Calculated properties

[r²SCAN] tetragonal Au1 Co2 Pd9 (P4/mmm): average DOS within approximately ±0.4 eV of the Fermi level = 0.899 states/eV per atom, degree of spin polarisation around EF = -38.57 %, maximum local spin moment = 2.282 Bohr magnetons
[HSE06] MoAl5 (R-3c), V substituting for Mo, 1 in 8: average DOS within approximately ±0.4 eV of the Fermi level = 0.192 states/eV per atom
[optPBE-vdW] cubic Mn1 Mo1 Nb1 Ta1 (F-43m), V(Mn)[0] defect, 32-atom cell, from the pure elements: E_form = 2.84 eV
[MACE-MPA-0 (machine-learned potential)] IrNi2RuCu2 (C2/m): enthalpy of formation = 0.10 eV/atom
[SG4] tetragonal Pd3 Sc4 Zn1 (P4/mmm), V(Pd)[0] defect (next to 5 Pd, 8 Sc and 1 Zn), 32-atom cell: average DOS within approximately ±0.4 eV of the Fermi level = 0.786 states/eV per atom
[MACE-MPA-0 (machine-learned potential)] triclinic Al2 As1 Ga2 N3 (P1), Si(As) defect (next to 1 Al and 3 Ga), 1 in 4: substitution energy = 1.01 eV
[optPBE-vdW] rhombohedral Cu1 Ni1 Si1 Sr1(11-20) surface (R3m), 4.0 Å film: WF = 3.54 eV
[vdW-DF] trigonal Al6 Co1 Cu2 Rh1(11-20) surface (P3m1), 6.1 Å film: WF = 4.42 eV
[PBEsol] Al3BN2P2 (P3m1), (11-20) surface, 4.9 Å film: E_vac − E_CBM = 3.99 eV
[LDA] monoclinic C1 Ge5 Si2 (Pm), Al(Ge) defect (site 4 of 5), 2.5% Al: average DOS within approximately ±0.4 eV of the Fermi level = 0.128 states/eV per atom
[PBEsol] orthorhombic Al1 As3 In4 P2 (Imm2), S(P) defect (next to 4 In), 1 in 6: computed largest Eg near the Fermi energy = 0.213 eV, computed ε(lowest unoccupied) − ε(highest occupied) = 0.000 eV
[r²SCAN+D4] LaAuS2 (Pmma), neutral Au vacancy, 32-atom cell, from the pure elements (remark: doubtful: it includes the strain energy of another functional's geometry): E_form = 1.22 eV
[PBEsol] Mg4IrCu2, (0001) film, about 14 Å thick (on the ordered crystal's own axes): computed bandgap energy = 0.00 eV
[WC] Cd1 Li2 Sb1, thin film exposing the (110) face, about 7 Å thick, with Tl for the outermost Cd: average DOS within approximately ±0.2 eV of the Fermi level = 0.120 states/eV per atom
[MACE-MPA-0 (machine-learned potential)] orthorhombic Al4 Co2 Ir1 (Cmmm): enthalpy of formation = -0.64 eV/atom
[r²SCAN] tetragonal Au1 In1 Ni2 (P4/mmm), Cu(Au) defect, 1 in 8: cell parameter a = 3.981 Å, c-axis length = 3.582 Å, ⟨dNN⟩ (dopant site, 12-fold coordination) = 2.669 Å, change in cell volume per atom = -1.170 %
[MS1] monoclinic Ge3 Sb2 Se1 Te5 (Cm), Cu(i)[0] defect, 33-atom cell: average DOS within approximately ±0.4 eV of the Fermi level = 0.356 states/eV per atom
[r²SCAN+D4] tetragonal Ag1 Cl7 Cs2(010) surface (I4/mmm), 15.1 Å film: ionization potential = 7.14 eV
[PBEsol] VRu4Ge3 (I4/mmm), (100) surface, 8.4 Å film: WF = 4.70 eV
[r²SCAN] triclinic Al3 In1 O8 Zn2 (P1), Ti(Al) defect (site 3 of 3), 1 in 6 (remark: doubtful: it includes the strain energy of another functional's geometry): substitution energy = 1.69 eV
[RS-DDH] monoclinic Al1 Ga1 N1 Sb1 (Cc): computed largest Eg near the Fermi energy = 0.860 eV, computed ε(lowest unoccupied) − ε(highest occupied) = 0.860 eV
[PBEsol] monoclinic Bi1 Lu1 O4(001) surface (P2/c), 10.8 Å film: E_vac − E_CBM = 6.51 eV
[rev-vdW-DF2] tetragonal Ag2 Au2 Sr1 (I4/mmm), Pd(Ag) defect, 1 in 10 (remark: doubtful: it includes the strain energy of another functional's geometry): substitution energy = -0.22 eV
[PET-MAD-S 1.6 (machine-learned potential)] tetragonal Ag3 Ru1 Sc4 (P4/mmm): elastic constant C44 = 48.01 GPa, νH = 0.296, longitudinal wave speed cL in a polycrystal = 4.676 km/s, transverse elastic wave velocity in the polycrystal = 2.519 km/s, Debye temperature from elastic constants = 313.7 K
[HSE06] monoclinic Ca1 Ga4 O7 (C2/c), Ta(Ca) defect, 1 in 4 (remark: doubtful: it includes the strain energy of another functional's geometry): substitution energy = 6.34 eV
[SCAN+rVV10] VCo4Al5 (P4/mmm) (remark: doubtful: it includes the strain energy of another functional's geometry): enthalpy of formation = -0.59 eV/atom
[SOGGA] trigonal Co1 Fe2 O9 Sr3 (P-3m1): average DOS within approximately ±0.4 eV of the Fermi level = 0.349 states/eV per atom, degree of spin polarisation around EF = -52.18 %, maximum local spin moment = 2.668 Bohr magnetons
[r²SCAN] orthorhombic Au2 K1 Rb1 S2 (Amm2), As(S) defect (6-fold site), 1 in 8: total spin moment ms of the cell = 1 Bohr magnetons, maximum local spin moment = 0.338 Bohr magnetons
[r²SCAN] orthorhombic Ca3 N3 Nb1 (Cmcm), V(Ca)[0] defect (5-fold site), 28-atom cell (remark: doubtful: the moment doesn't fit the electron count, so bands are partly filled on this k-mesh): total spin moment ms of the cell = 0.667 Bohr magnetons, maximum local spin moment = 0.104 Bohr magnetons
[PET-OMat-S (machine-learned potential)] CsMg2Zn2As3 (P-4m2), neutral As-on-Mg antisite, 32-atom cell, from the pure elements: E_form = 2.34 eV
[r²SCAN] Pd7InSb2As2 (C2/m), Ga substituting for As, 1 in 8: average DOS within approximately ±0.4 eV of the Fermi level = 0.362 states/eV per atom
[optPBE-vdW] YbBi2O4Cl (P4/mmm), neutral O vacancy, 32-atom cell (remark: doubtful: the average over energy may be far from the value at the Fermi level itself, and can even change the other way): average DOS within approximately ±0.4 eV of the Fermi level = 0.522 states/eV per atom